RPBE//rev-vdW-DF2 run on Al(N(CH3)2)Cl2 adsorbed on Al/Co-terminated CoAl(110) (remark: the same calculation in rev-vdW-DF2 missed its lab check; some starts fell apart, so it may be short-lived) finished: E_ads (negative if bound) = -0.94 eV, formation energy with Al(s), CH₄(g), NH₃(g), HCl(g) and H₂(g) as reference species = -0.92 eV
RPBE-D3//r2SCAN+rVV10 run on Si(OEt)4 adsorbed on bare Si0.5Ge0.5(100), with buckled dimers (p(2×2)), molecularly adsorbed at 0.82 per nm² (remark: the same calculation in r2SCAN+rVV10 missed its lab check; one random arrangement of the alloy) finished: adsorption energy E_ads (negative = exothermic) = -1.13 eV
RPA@PBEsol//r2SCAN+rVV10 run on MoF6 adsorbed on fluorinated monoclinic HfO2(001), with 7.6 bridging F per nm², coverage 0.95 per nm², intact (remark: not checked against measurements; partly dissociated, with a bond stretched by over 18%; one of several forms of this termination; the surface is metastable, as it has a lower form; at best metastable, as a reacted form is lower in r2SCAN+rVV10) finished: adsorption energy E_ads (negative = exothermic) = -1.37 eV
ωB97M-V//r2SCAN+rVV10 run on clean AlN(101̄0) with adsorbed SiCl₄, molecularly adsorbed at 1.08 per nm² (remark: not checked against measurements; at best metastable, as a reacted form is lower in r2SCAN+rVV10) finished: adsorption energy E_ads (negative = exothermic) = -0.84 eV
RPBE-D3//r2SCAN+rVV10 run on NH₃ adsorbed on α-cristobalite SiO₂(101) with 4.9 Cl per nm², molecularly adsorbed at 0.61 per nm² (remark: not checked against measurements) finished: adsorption energy E_ads (negative = exothermic) = -0.22 eV
RPBE//rev-vdW-DF2 run on adsorbed SiF₂I₂ on Si-terminated Mo₃Si(110) (remark: the same calculation in rev-vdW-DF2 missed its lab check; some starts fell apart, so it may be short-lived) finished: E_ads (negative if bound) = -0.51 eV, formation energy referenced to gas-phase HF, SiH₄, HI and H₂ = -3.88 eV
rev-vdW-DF2 run on CH3NCH2 adsorbed on Co(0001) (remark: this method missed its lab check) finished: E_ads (negative if bound) = -1.50 eV, ΔE_f (vs. CH₄(g), NH₃(g), H₂(g)) = 1.61 eV
HSE06-D3//r2SCAN+rVV10 run on atomic F adsorbed on fluorinated α-Al2O3(0001), with 15.3 bridging F per nm², coverage of 0.73 nm⁻² (remark: not checked against measurements; the gap nearly closes, so it's sensitive to the cell and method; a bond of the surface opens) finished: adsorption energy E_ads (negative = exothermic) = -0.16 eV, adsorption energy relative to ½ F₂ = 0.62 eV
r2SCAN+rVV10 run on W(CO)6 adsorbed on Si(100)-(2×1), with one NH2 and one H on each dimer, and every NH2 on the same side of the row, coverage 0.85 per nm², intact (remark: not checked against measurements) finished: adsorption energy E_ads (negative = exothermic) = -0.45 eV
RPBE run on HF adsorbed on bare WC(0001), ending in W, coverage 1.14 per nm², intact (remark: the same calculation in r2SCAN+rVV10 missed its lab check) finished: adsorption energy E_ads (negative = exothermic) = -0.10 eV
r2SCAN+rVV10 run on O3 adsorbed on bare CoSi2(111), ending in a Si-Co-Si trilayer, coverage 0.91 per nm², intact (remark: not checked against measurements; at best metastable, as a reacted form is lower in r2SCAN+rVV10) finished: adsorption energy E_ads (negative = exothermic) = -3.83 eV
r2SCAN+rVV10//rev-vdW-DF2 run on NHNH adsorbed on Ir(111) precovered with 13.6 F per nm², 1.03 nm² cell (remark: the same calculation in rev-vdW-DF2 missed its lab check on clean surfaces) finished: E_ads (negative if bound) = -3.84 eV, change in adsorption energy relative to the clean surface (positive = weaker binding) = -1.44 eV
r2SCAN+rVV10//rev-vdW-DF2 run on CH₂NH adsorbed on the Al/Rh-terminated RhAl(110) surface (remark: the same calculation in rev-vdW-DF2 missed its lab check) finished: E_ads (negative if bound) = -1.53 eV, ΔE_f (vs. CH₄(g), NH₃(g), H₂(g)) = 1.16 eV
optB88-vdW//rev-vdW-DF2 run on Mo(CH2CHCH2)Cp(CO)2 adsorbed on Mo(110) precovered with 1.1 (Cp) per nm², slab cell with a surface area of 1.75 nm² (remark: the same calculation in rev-vdW-DF2 missed its lab check on clean surfaces; it may split as it lands) finished: E_ads (negative if bound) = -4.83 eV, change in adsorption energy relative to the clean surface (positive = weaker binding) = 0.02 eV
RPBE//rev-vdW-DF2 run on AlCpCl2 adsorbed on Al/Sc-terminated Al3Sc(111) (remark: the same calculation in rev-vdW-DF2 missed its lab check; some starts fell apart, so it may be short-lived) finished: E_ads (negative if bound) = -0.56 eV, E_form using solid Al and CH₄, HCl and H₂ gases as references = 3.86 eV
rev-vdW-DF2 run on adsorbed MoOCl₄ on tetragonal MoSi₂(112) (Si termination, 7.3 H/nm² preadsorbed), slab cell with a surface area of 1.24 nm² (remark: this method missed its lab check on clean surfaces; the layer rearranges into a higher form than its reference, and a lower one may exist) finished: E_ads (negative if bound) = -2.33 eV